DFT results

| Crystal | Case | Functional | Remark | Result |
|---|---|---|---|---|
| alpha-quartz O2Si | Li_i center, charge 0, spin 1/2, about C1 symmetry, nucleus: O with 2 Si at 1.60 to 1.65 Å, 1.65 Å from the atom with the most spin | HSE06 | this charge is never the stable one; its structure isn't quite that of the measured centre | smallest-magnitude principal value of the ¹⁷O hyperfine tensor -67.2 MHz; principal component of A(¹⁷O) with the second-largest magnitude -67.6 MHz; ¹⁷O principal hyperfine coupling constant (largest in magnitude) -77.3 MHz; core contribution to the ¹⁷O Fermi contact term 1.07 MHz |
| amorphous-phase InGaZnO4 | reaction Ga-O + H2 → Ga-H + H-O of one molecule with one Ga-O bond, one representative 2.01 Å bond forming angles of 89°, 106° and 126° at O, with 5 O ligands on the attacked Ga and 2 Ga and 2 Zn on the leaving O | transition-state theory on r2SCAN+rVV10 | not checked against measurements; a learned potential made the glass; other bonds change too; reducing the cations instead may be far more favourable; no tunnelling or back reaction | log10(A/s⁻¹) at 25 °C (ZPE term included in A) 13.3; log10(A/s⁻¹) at 400 °C (ZPE term included in A) 13.1; log10(A/s⁻¹) at 900 °C (ZPE term included in A) 13.0 |
| bare Ru(0001) surface | reaction Hf(NMe2)4 → C8H23HfN4* + H* (by C-H scission; Hf(NMe2)4 = tetrakis(dimethylamido)hafnium) at a full inhibitor layer of trichloro(propyl)silane (bound by Si(nPr)Cl3 → SiC3H7Cl* + 2 Cl*; 1.3 per nm²), less one molecule per cell,, 1.57 nm² supercell, gas pressure 10 Pa | transition-state theory on r2SCAN+rVV10 | not checked against measurements; the inhibitors move aside, over an unknown barrier; with estimated vibrations | Ea(from adsorbed state, 250 °C) in the Arrhenius rate law 0.48 eV; log10 of the attempt frequency for reaction from the adsorbed state in s⁻¹ at 250 °C 13.1; common logarithm of the forward reaction rate coefficient (per second, from the adsorbed state) at 250 °C 8.5; decadic logarithm of the reverse reaction rate constant, k in s⁻¹, at 250 °C 3.8; log10 of the reactive sticking probability at 250 °C 0.0 |